Computed values

## Zn7O6S (R3)
GLLB-SC results
calculated Eg,dir − Eg (GLLB-SC): 0.00 eV

## rhombohedral Ga3Co3O8 (R-3m, No. 166)
GLLB-SC results
calculated Eg,dir − Eg (GLLB-SC): 0.00 eV

## spinel zinc gallium oxide
GLLB-SC results
calculated Eg,dir − Eg (GLLB-SC): 0.11 eV

## trigonal BaAs2O6 (P-31m, No. 162)
GLLB-SC results
calculated Eg,dir − Eg (GLLB-SC): 0.24 eV